Simulation summary

The S-H pair (S_N–H_i) in boron nitride [F-43m] was studied in HSE06, where its binding energy Eb for (S_N-H_i)[0] from S_N[+1] + H_i[−1] (positive means attraction) equals 1.60 eV.
CoFeSe4 [P2/m] was studied in r2SCAN+rVV10, where its geometric thickness of one layer (without vdW radii) equals 2.79 Å, its stacking period per layer in the parent crystal equals 5.21 Å and its closest interlayer contact distance equals 3.29 Å.
Within r2SCAN, an ordered Hf0.875Zr0.125O2(100) slab [P-1] (terminated by 2 O, with 2 O and Hf2O2 beneath) is found to have a direction-averaged surface stress (tensile positive) of -0.1 N/m.
a stannite Cu2HgSiTe4(101) slab [I-42m] (terminated by half a plane of Hg, with Te beneath, from the bulk band edges) was studied in HSE06, where its ionisation energy equals 4.86 eV.
an antiperovskite Ca3SnO(210) slab (terminated by half a plane of CaSn, with Ca2O beneath) was studied in r2SCAN, where its direction-averaged surface stress (tensile positive) equals 0.1 N/m.
Within r2SCAN, the (103) surface of ScRuSn [I4/mmm] (ending in half a plane of Ru over Sc) is found to have a vacuum work function of 3.43 eV.
NbPS [Immm] was studied in r2SCAN, where its shortest P–P distance equals 2.24 Å, its nearest-neighbour bond length d(Nb–P) equals 2.59 Å and its nearest-neighbour bond length d(Nb–S) equals 2.59 Å.
A neutral Ni vacancy in Ni2B [I4/mcm] (Ni-rich) was studied in r2SCAN, where its E_form equals 1.48 eV.
The S-Y pair (S_O–Y_Hf) in monoclinic hafnium dioxide [P2_1/c] was studied in HSE06 (remark: the host may rearrange around S_O–Y_Hf(+5); S_O–Y_Hf(+5) may not be converged; the host may rearrange around S_O(+6); S_O(+6) may not be converged; a level of S_O–Y_Hf may be missing), where its binding energy Eb for (S_O-Y_Hf)[+5] from S_O[+6] + Y_Hf[−1] (positive means attraction) equals 1.76 eV.
Within HSE06, Ge on Ga's site next to N on O's site in beta-Ga2O3 [C2/m] (remark: the host may rearrange around Ge_Ga–N_O(+3)) is found to have a binding energy Eb for (Ge_Ga-N_O)[+3] from Ge_Ga[+1] + N_O[+2] (positive means attraction) of -0.89 eV.
Within HSE06, a SrCaAuBi(331) slab [F-43m] (terminated by half a plane of Au, with Ca beneath, from the bulk band edges) is found to have an electron affinity χ of 2.84 eV.
Within r2SCAN with HSE06 band edges, O on F's site in PdF4 [Fdd2] (site 16b at 0.11 0.09 0.26) is found to have a 0–0 transition energy for hole capture starting from charge state -1 of 2.59 eV, a Franck-Condon shift dFC for capture of a hole by a center of charge -1 of 0.15 eV, an average vibrational quantum for hole capture by a center of charge -1 of 58 meV, a S (Huang–Rhys, lower bound) for h⁺ capture at q = -1 of 2.6, a classical hole capture barrier (q = -1) of 9.87 eV and a peak emission energy Eem for hole capture at charge -1 (if radiative) of 2.44 eV.